DFT results

Within PBE0, tetragonal rutile SnO₂ (-1.5% biaxial strain in the (001) plane) is found to have a computed band gap of 3.24 eV. Experimentally, unstrained SnO2 (rutile, P42/mnm) has a band gap of 3.5 eV.